Simulation summary

We ran optB86b-vdW on the neutral point defect v_Si (next to 6 Hf and 2 Si) in C49 HfSi2 (30 atoms per supercell) and found that its DOS near EF (about ±0.4 eV) is 0.241 states/eV per atom.
When a (100)-cut slab of SrCdGeTe4 (approximately 13 Å thick, indexed in the ordered unit cell, with Se on the outermost Te sites) is calculated with PBEsol, the ionization potential (IP) is 5.42 eV.
We ran WC on ordered Si0.25Ge0.75 (P-4m2) (remark: doubtful: it includes the strain energy of another functional's geometry) and found that its mixing energy relative to Ge and Si in the Fd-3m structure is 11.49 meV/atom.
When the point defect Au_Cu in NiCuAl2 (P4/mmm) (25% Au doping) is calculated with PBEsol, the lattice constant a is 2.903 Å, the c lattice constant is 6.008 Å, the average distance from the dopant site to its 8 nearest neighbors is 2.648 Å and the change in average atomic volume is 3.152 %.